First-principles data

We ran DFT (r2SCAN) on D011 Al3Ni (remark: not checked against measurements) and found that its ballistic conductance per unit area across the (111) plane is 0.487 ×10¹⁵ S/m² and its mean ballistic G/A, averaged over all planes is 0.493 ×10¹⁵ S/m².

We ran DFT (PBEsol) on polar orthorhombic (Pca21) ZrO2 with Al on 3.12% of the cation sites and F on 1.56% of the anion sites (stress-free, one quasi-random Zr31AlO63F cell, single domain, axis 1 the long one and 3 along the polarization as counted from fluorite) (remark: not checked against measurements) and found that its stiffness coefficient C44 is 79 GPa, its stiffness coefficient C55 is 78 GPa and its stiffness coefficient C66 is 112 GPa.

When the SiCl3* → SiCl2* + Cl* step on the Si-terminated IrSi(011) slab (axes b < a < c) is calculated with r²SCAN+rVV10//rev-vdW-DF2 (remark: not checked against measurements), the energy change of the surface reaction, each species adsorbed on its own is -0.78 eV.

We ran transition-state theory on HSE06-D3(BJ)//r²SCAN+rVV10 on (1-ethyl-1,4-cyclohexadiene)(ethylbenzene)ruthenium adsorbed on amorphous Si3N4 surface with 4.3 NH2 nm⁻² and 4.3 NH nm⁻² (1.16 nm² slab cell, gas phase at 10 Pa) (remark: not checked against measurements; crowded by its periodic images; one patch of a glass that a learned potential made; the slab has a lower form) and found that its lg θeq for molecular adsorption at 250 °C, with no reactions considered is -4.0.

We ran DFT (r2SCAN) on an In atom (bonded to 6 O; 3.76 Å from the defect) at an O vacancy holding one H (charge +1; as H on metal; the missing O was bonded to 2 In and 2 Zn; nearest metals In at 1.9 Å, In at 2.4 Å, Zn at 2.8 Å, Zn at 2.8 Å and Zn at 3.0 Å) in InGaZnO4 quenched into the amorphous state at 270 K ps⁻¹ (remark: not checked against measurements; a learned potential made the glass; without the cell's charged background, about 0.2 eV higher per unit of positive charge; with the core hole its sign may differ) and found that its initial-state ΔBE(In 1s) vs. the In mean in the defect-free film is 0.47 eV and its initial-state ΔBE(In 1s) vs. the same atom without the defect is -0.02 eV.

We ran a collision-limit estimate on PBE0-D3(BJ) on the gas-phase reaction MoFCl4 → MoCl4 + F (remark: not checked against measurements) and found that its log10 of the upper limit to the high-pressure-limit rate constant (s⁻¹) at 200 °C is -17.8, its log10 of the upper limit to the high-pressure-limit rate constant (s⁻¹) at 300 °C is -11.9 and its log10 of the upper limit to the high-pressure-limit rate constant (s⁻¹) at 400 °C is -7.7.

When tetrakis(ethylmethylamido)hafnium adsorbed on dried amorphous SiO2 with 1.4 × 10¹⁴ free OH/cm² and strained, exposed surface Si (1.45 nm² supercell) is calculated with r²SCAN+rVV10 (remark: one patch of a glass that a learned potential made; the slab has a lower form), the shortest Hf–O distance between the molecule and the surface (Hf in the molecule, O in the surface) is 2.05 angstrom, the shortest N–Si distance between the molecule and the surface (N in the molecule, Si in the surface) is 1.84 angstrom, the largest Hf-N bond stretch on adsorption is 17 % and the Bader charge of the adsorbate is 0.02 e.

When the reaction NH2(g) + H* → NH3(g) (abstraction by a radical) at a surface N adatom on H-covered AlN(0001)-2×2 with N adatoms (1.00 nm² cell) is calculated with ωB97M-V//r²SCAN+rVV10 (remark: r2SCAN+rVV10 missed its lab check on barriers; no saddle was found; the barrier may be largely the molecule's release from another site; the surface has already gained unpaired spins), the activation energy from the adsorbed state is 2.17 eV.

We ran r²SCAN+rVV10 on the reaction HfCl4 → HfCl3* + Cl* at a full inhibitor layer of butylphosphonic acid (bound by BuPO3H2 + OH* → PC4H10O3* + H2O; 5.6 per nm²) on Cu2O(100) with 5.6 bridging OH per nm² (a model of copper's native oxide) (1.43 nm² cell) (remark: not checked against measurements; a surface atom is drawn up, over an unknown barrier; from a constrained structure, not a true saddle) and found that its ETS relative to the separated reactants is 5.58 eV, its activation barrier from the adsorbed state is 5.90 eV and its increase in TS energy caused by the inhibitor, relative to the uninhibited surface, each at its best site is 6.81 eV.

When polar orthorhombic (Pca21) HfO2 ((011) film at +3% biaxial strain, single domain, axis 1 the long one and 3 along the polarization as counted from fluorite) is calculated with r²SCAN+rVV10, the clamped-ion contribution to the piezoelectric constant e33 is 0.59 C m⁻², the internal-strain part of the piezoelectric stress constant e33 is -2.73 C m⁻² and the clamped-ion C33 is 425 GPa.

We ran B2GP-PLYP-D3(BJ)//ωB97X-D3(BJ) on the gas-phase dissociative ionization e⁻ + MoClBr3 → MoClBr2⁺ + Br + 2 e⁻ (remark: not checked against measurements) and found that its thermochemical threshold at 0 K is 11.61 eV.

When amorphous HfSiO4 with one added Cu atom (charge: +1, configurational average over supercells) is calculated with HSE06 on r²SCAN geometries (remark: not checked against measurements; a learned potential made the glass), the migration barrier over 10 Å from the lowest-energy site is 1.02 eV.